DFT results

Crystal  Space group  Case  Functional  Frequency of the softest non-translational phonon mode in a small supercell under 7.5% tensile strain (negative values denote imaginary modes) [THz]
PtAl2  #225  C1 (fluorite) structure, fully relaxed tensile deformation in the [210] direction  r2SCAN meta-GGA  1.30